DFT results

Crystal & Symmetry & Method & Remark & Highest zone-center phonon [cm⁻¹] \\
\hline
trigonal ordered Sr$_{0.5}$Ba$_{0.5}$CuAs & P$\bar{3}$m1 & PET-OMat-S (machine-learned potential) & without LO-TO splitting & 177 \\